rev-vdW-DF2//r2SCAN+rVV10 gives HBr adsorbed on hydroxylated α-Al₂O₃(0001) with 15.3 × 10¹⁴ bridging OH per cm² (coverage 0.73 per nm², intact) (remark: not checked against measurements; at best metastable, as a reacted form is lower in r2SCAN+rVV10) a binding energy to the surface (negative if bound) of -0.33 eV.
HSE06-D3//r2SCAN+rVV10 gives Zr(NEtMe)4 adsorbed on Si0.5Ge0.5(100)-(2×1), with one Cl on each dimer atom (coverage 0.41 per nm², intact) (remark: not checked against measurements; the gap nearly closes, so it's sensitive to the cell and method; one random arrangement of the alloy) a binding energy to the surface (negative if bound) of -0.74 eV.
r2SCAN+rVV10 gives CH₃ adsorbed at the hydroxylated (001) surface of anatase TiO₂, with a terminal OH density of 4.7 nm⁻² (coverage 0.78 per nm², intact) (remark: not checked against measurements; a self-trapped state could be lower; the gap nearly closes, so it's sensitive to the cell and method; the real surface's reconstruction is left out) a binding energy to the surface (negative if bound) of -1.28 eV.
vdW-DF2 gives Si(nPr)Cl3 adsorbed on Ru(0001), with a quarter layer of O in hcp hollows (2×2) (coverage 0.99 per nm², intact) (remark: not checked against measurements; at best metastable, as a reacted form is lower in r2SCAN+rVV10) a binding energy to the surface (negative if bound) of -0.70 eV.
RPBE//rev-vdW-DF2 gives Ni(Me-amd)2 adsorbed on Ni/Si-terminated NiSi(111) precovered with 2.6 Si per nm² (1.54 nm² cell, Me-amd: N,N'-dimethylacetamidinate) (remark: the same calculation in rev-vdW-DF2 missed its lab check on clean surfaces; the surface itself rearranges) a ΔE_ads (negative for stable adsorption) of -1.64 eV and a weakening of adsorption relative to the clean surface (positive if weaker) of 0.71 eV.
HSE06-D3//r2SCAN+rVV10 gives atomic Cl adsorbed on α-cristobalite SiO2(101) with 2.4 OSiMe3 and 2.4 OH per nm² (coverage 0.61 per nm²) (remark: not checked against measurements; one of several forms of this termination; at best metastable, as a reacted form is lower in r2SCAN+rVV10) a binding energy to the surface (negative if bound) of -0.44 eV and an adsorption energy referenced to half a gas-phase Cl₂ molecule of 0.87 eV.
RPBE-D3//r2SCAN+rVV10 gives HNEt2 adsorbed on hydroxylated monoclinic HfO2(-111), with 2.3 terminal OH and 2.3 bridging OH per nm² (coverage 0.76 per nm², intact) (remark: not checked against measurements) a binding energy to the surface (negative if bound) of -1.37 eV.
optB88-vdW//rev-vdW-DF2 predicts that RhCl(PF3)2 adsorbed on Si-terminated MnP-type RhSi(011) (axes b < a < c) (remark: the same calculation in rev-vdW-DF2 missed its lab check) has a ΔE_ads (negative for stable adsorption) of -3.88 eV and a formation energy (reference states: Rh(s), HCl(g), HF(g), PH₃(g), H₂(g)) of -6.90 eV.
optB88-vdW//rev-vdW-DF2 gives CH₃CH₂CH₃* on Ni(111) (remark: the same calculation in rev-vdW-DF2 missed its lab check) a ΔE_ads (negative for stable adsorption) of -0.44 eV and a ΔE_form (ref. CH₄(g) and H₂(g)) of 0.90 eV.
rev-vdW-DF2 gives TiI₄ on clean Co(0001) (coverage 1.19 per nm², intact) (remark: the same calculation in r2SCAN+rVV10 missed its lab check; partly dissociated, with a bond stretched by over 18%) a binding energy to the surface (negative if bound) of -4.52 eV.
optB88-vdW//rev-vdW-DF2 gives BH2OC(CH3)(CHC(CH3)(O)) adsorbed on Mo(110) (remark: the same calculation in rev-vdW-DF2 missed its lab check) a ΔE_ads (negative for stable adsorption) of -3.21 eV and an energy of formation from BH₃(g), H₂O(g), CH₄(g) and H₂(g) of 0.26 eV.
rev-vdW-DF2//r2SCAN+rVV10 predicts that H2O adsorbed on Si(100)-(2×1), with one NH2 and one H on each dimer, and every NH2 on the same side of the row (coverage 0.85 per nm², intact) (remark: not checked against measurements) has a binding energy to the surface (negative if bound) of -0.50 eV.
RPBE-D3//r2SCAN+rVV10 predicts that BCl₃ on the fully Si–OH terminated 4H-SiC(0001) surface (coverage 1.02 per nm², intact) (remark: not checked against measurements; an idealized termination) has a binding energy to the surface (negative if bound) of -0.32 eV.
r2SCAN+rVV10//rev-vdW-DF2 predicts that AlClI₂* on γ-TiAl(110) with Al termination (remark: the same calculation in rev-vdW-DF2 missed its lab check; the slab's lower magnetic state isn't used) has a ΔE_ads (negative for stable adsorption) of -2.35 eV and an energy of formation from Al(s), HCl(g), HI(g) and H₂(g) of -5.27 eV.
rev-vdW-DF2 gives adsorbed cyclo[CH(SiI₃)CHCHCHCH] on the Ni-terminated δ-Ni₂Si(100) surface (axes b < a < c) (remark: this method missed its lab check) a ΔE_ads (negative for stable adsorption) of -2.73 eV and an energy of formation from HI(g), SiH₄(g), CH₄(g) and H₂(g) of 1.08 eV.
HSE06-D3//r2SCAN+rVV10 predicts that HfCp(NMe2)3 adsorbed on amorphous Si2N2O with 1.7 NH2, 3.4 OH and 3.4 NH per nm² (coverage 0.85 per nm², intact) (remark: not checked against measurements; one small patch, and a learned potential made the glass; the surface is metastable, as it has a lower form) has a binding energy to the surface (negative if bound) of -1.07 eV.